Computed values

r²SCAN gives trigonal Be2LiNa3H8 (space group No. 164) an average QTAIM atomic volume of Na of 9.2 Å^3, an average QTAIM atomic volume of Li of 3.5 Å^3, an average QTAIM atomic volume of Be of 2.1 Å^3 and an average QTAIM atomic volume of H of 12.6 Å^3.
r²SCAN shifted to the HSE06 gap predicts that orthorhombic Na2YMoO8P (space group No. 73) has an E_onset (direct absorption, α = 1/μm) of 5.79 eV, a calculated absorption onset relative to the band gap of 0.03 eV, an E_onset (direct absorption, α = 10/μm) of 6.04 eV, an optical absorption coefficient for vertical transitions at a wavelength of 589 nm of 0.00 per μm and an ideal PCE at 0.5 μm absorber thickness (direct transitions only) of 0.0 %.
r²SCAN predicts that tetragonal Ga2InAgLa (space group No. 119) has a calculated band gap of 0.0 eV.
r²SCAN gives monoclinic TaHfY2N4 (space group No. 10) an imaginary part of the interband dielectric function at 3 eV of 2.1 and an imaginary part of the interband dielectric function at 5 eV of 3.1.
r²SCAN predicts that KY3F10 (space group Fm-3m) has a rigidity modulus of 46.1 GPa, a Young modulus of 119 GPa, a Poisson coefficient of 0.29, a ρ of 4.29 g/cm3, a bulk modulus −V(∂P/∂V) of 94.2 GPa and a universal anisotropy index A^U of 0.01. Experiment gives it a density of 4.28 g/cm³ (cubic, 300 K).
r²SCAN predicts that La4CuN (space group Pmmn) has an imaginary part of the interband dielectric function at 3 eV of 7.1 and an imaginary part of the interband dielectric function at 5 eV of 4.9.
r²SCAN gives tetragonal CdPbAg2F8 (space group No. 119) a cell volume per atom of 14 Å³/atom.
r²SCAN predicts that tetragonal Hg2TcZr3 (space group No. 123) has an average QTAIM atomic volume of Zr of 15.5 Å^3, an average QTAIM atomic volume of Tc of 23.0 Å^3 and an average QTAIM atomic volume of Hg of 26.2 Å^3.
r²SCAN+rVV10 gives orthorhombic ZnRb2GeS4 (space group No. 70) an enthalpy of formation of -1.1 eV per atom.
HSE06 predicts that monoclinic CsCl4 (space group No. 14) has a calculated Eg^dir of 3.82 eV and a calculated energy gap including spin-orbit interaction of 3.81 eV.
r²SCAN+rVV10 gives triclinic C15H14Cl2FNO3 (space group No. 2) an energy above the convex hull of 298 meV per atom, an E_coh of 4.84 eV per atom and a ρ of 1.55 g/cm3.
r²SCAN predicts that tetragonal AlPt8 (space group No. 139) has a rigidity modulus of 76.9 GPa, a Young modulus of 210 GPa, a Poisson coefficient of 0.37, a ρ of 19.5 g/cm3, a bulk modulus −V(∂P/∂V) of 262 GPa and a universal anisotropy index A^U of 0.50.
r²SCAN+rVV10 predicts that monoclinic ClO2RuF6 (space group No. 13) has an average QTAIM atomic volume of Ru of 9.3 Å^3, an average QTAIM atomic volume of Cl of 10.1 Å^3, an average QTAIM atomic volume of O of 15.3 Å^3 and an average QTAIM atomic volume of F of 14.3 Å^3.
r²SCAN gives monoclinic Zn4Cu4Sr3 (space group No. 12) a nearest-neighbour Cu–Zn distance of 2.44 Å and a nearest-neighbour Sr–Cu distance of 3.09 Å.
r²SCAN+rVV10 predicts that monoclinic Ag2RhBa8 (space group No. 12) has a cell volume per atom of 50 Å³/atom.
r²SCAN predicts that orthorhombic AuPdLa (space group No. 63) has a size of the Pd NMR quadrupolar coupling CQ of 221 MHz and a highest pure quadrupole resonance frequency of palladium of 58.9 MHz.
r²SCAN predicts that tetragonal SnGa5In (space group No. 123) has a real relative permittivity (n² − k²) at 633 nm of -47 and an ε″(633 nm) of 25.
r²SCAN gives MgSO3 (space group Pnma) an enthalpy of formation of -2.0 eV per atom. When MgSO3 (phase not stated) is measured, the formation enthalpy is -241 kcal/mol (298 K).
r²SCAN predicts that Th3Pt (space group Cmcm) has a worst-axis ρ0λ of 16.8 ×10⁻¹⁶ Ω m².
r²SCAN+rVV10 gives rhombohedral Ba4Te3 (space group No. 166) a bulk modulus of 23 GPa.
r²SCAN+rVV10 gives monoclinic InSr3O (space group No. 15) a 450 nm reflectance of 38 %, a 550 nm reflectance of 42 %, a 633 nm reflectance of 46 % and a 650 nm reflectance of 46 %.
r²SCAN predicts that SrAgZn (space group Pnma) has a hyperbolic window width of 0.00 eV and an absorptive part ε2 of the interband dielectric function averaged from 800 to 2500 nm of 31.
r²SCAN+rVV10 predicts that triclinic C10H13CuN3O6 (space group No. 2) has a nearest-neighbour N–Cu distance of 1.95 Å.
r²SCAN gives WC-type TaAs an average QTAIM atomic volume of Ta of 15.2 Å^3 and an average QTAIM atomic volume of As of 19.5 Å^3.